Calculated properties

- Si: the Si(001) surface with 4 Cl and 2 Si added, structure 27499b: PBEsol E − E_initial -0.81 eV